{"formula": "Cu (copper)", "sg": "#225", "case": "cleavage fracture on a (111) plane decorated with Al_Cu substitutional defects, 6.03 Al atoms/nm² (1 per 3 primitive surface cells), charge-neutral supercell, cleaved between atomic layers 2.06 Å apart", "xc": "r2SCAN+rVV10 on r2SCAN geometries", "remark": "not checked against measurements", "energy per unit cross-sectional area to cleave into two relaxed surfaces [J m⁻²]": 3.44}